First-principles data

With transition-state theory on HSE06//r2SCAN+rVV10 with r2SCAN+rVV10's prefactor, we obtain for one Ni adatom on H/Si(100)-(2×1) with H–Si–Si–H dimers (remark: the same calculation in r2SCAN+rVV10 missed its lab check on barriers; the adatom is metastable, as it's lower once it enters or rearranges the surface; it lies within the top layers, so is no ordinary adatom) a rate per path of hopping in the second easiest direction (25 °C) of 7e-13 s⁻¹, a rate per path of hopping in the second easiest direction (100 °C) of 7.3e-08 s⁻¹, a rate per path of hopping in the second easiest direction (250 °C) of 0.038 s⁻¹ and a rate per path of hopping in the second easiest direction (400 °C) of 57 s⁻¹. Calculations on the gas-phase reaction WO2Br2 → WOBr2 + O with ωB97M-V//PBE0-D3(BJ) (remark: not checked against measurements; unsure, as CCSD(T) disagrees; a ground state's spin is unsure) yield a bond dissociation enthalpy at 298 K of 650.5 kJ/mol, a Gibbs energy of reaction at 298 K and 1 bar of 603 kJ/mol, a Gibbs energy of reaction at 500 K and 1 bar of 571 kJ/mol and a Gibbs energy of reaction at 700 K and 1 bar of 540 kJ/mol. Calculations on the gas-phase oxidative addition Ru(CO)4 + HI → RuHI(CO)4 with ωB97X-D3(BJ) yield a I-H distance (broken bond, in the product) of 3.05 Å, a I-H Mayer bond order (broken bond, in the product) of 0.00, a Ru-I distance (new bond in the product) of 2.69 Å, a Ru-I Mayer bond order (new bond in the product) of 0.81, a Ru-H distance (new bond in the product) of 1.61 Å and a Ru-H Mayer bond order (new bond in the product) of 0.84. With optB88-vdW//rev-vdW-DF2, we obtain for the elementary step Ti(NH)Br<sub>3</sub>* → Ti(NH)Br<sub>2</sub>* + Br* at the N/Ti-terminated (100) surface of TiN (remark: the same calculation in rev-vdW-DF2 missed its lab check) an activation barrier from the adsorbed reactant of 0.63 eV. Calculations on an O atom (bonded to 2 Ga and 1 Zn; 3.73 Å from the defect) at interstitial H (charge -1; as a hydroxyl; nearest metals Ga at 2.5 Å, Ga at 2.5 Å, Zn at 2.6 Å, Zn at 2.7 Å and Ga at 3.1 Å) in amorphous oxide of Ga and Zn in the atomic ratio 2:1 with r²SCAN (remark: such values missed their lab check; a learned potential made the glass; metals trap two of the electrons, and in HSE06 such forms are almost never as stable as charge +1; includes a lasting rearrangement of the glass) yield a quadrupole coupling C_Q of ¹⁷O of 4.46 MHz and a field-gradient asymmetry η of 0.62. As measured, WB (I41/amd) has a formation enthalpy of -17 kcal/mol, or -0.369 eV/atom (298 K). Calculations on MoB-type tungsten monoboride with r2SCAN+rVV10//rev-vdW-DF2 (remark: not checked against measurements) yield an energy of formation of -0.39 eV/atom. With ωB97M-V//ωB97X-D3(BJ), we obtain for anion dissociation (CoBr<sub>3</sub>⁻ → CoBr<sub>2</sub>⁻ + Br, gas phase) (remark: not checked against measurements; unsure, as CCSD(T) disagrees) a dissociation energy at 0 K of 3.01 eV. With r2SCAN+rVV10, we obtain for Hf(NMe2)4 adsorbed on amorphous InGaZnO4 with 6.9 OH per nm² (coverage 0.86 per nm², intact) (remark: one small patch, and a learned potential made the glass; the surface is metastable, as it has a lower form) a deformation energy of the surface of 1.38 eV, a deformation energy of the adsorbate of 1.34 eV, an interaction energy of the deformed adsorbate and surface of -5.40 eV and a nonlocal dispersion term of the adsorption energy of -0.98 eV.